Computed values

crystal; theory; remark; work of separation per unit area [J/m²]
ScPt3(100) [Pm-3m]/CaS(100) [Fm-3m] junction; r2SCAN+rVV10; this method failed a lab check: work of separation; 1.62